Calculated properties

Compound; Space group; System; Method; Result
OTi2Zr(100) surface; Cmmm; film 4.7 angstroms in thickness; r2SCAN; theoretical band gap 0.00 eV
CdHg2SeTe2; P3m1; neutral cadmium-site vacancy, 24-atom host supercell, chemical potentials taken from the elemental phases; r2SCAN+D3(BJ)-ATM; formation energy 2.62 eV
PtS7SeZr3; -; 2D sheet; PBE; theoretical band gap 0.69 eV
silica; -; (0001)-oriented film, t ≈ 13 Å, outermost O atoms replaced with Se; HSE06@PBE; ionization energy 7.17 eV